First-principles data

[LAK on r2SCAN geometries] melt-quenched amorphous InGaZnO4 (quench rate 270 K/ps), O atom (bonded to 1 In, 1 Ga and 1 Zn; 3.54 Å from the defect) at interstitial H (charge -1; as H on metal; nearest metals Zn at 1.6 Å, In at 1.8 Å, Zn at 3.0 Å, Ga at 3.2 Å and In at 3.3 Å) (remark: such values missed their lab check; a learned potential made the glass; usually not the lowest form at this charge; includes a lasting rearrangement of the glass): ¹⁷O quadrupolar coupling constant C_Q = 3.89 MHz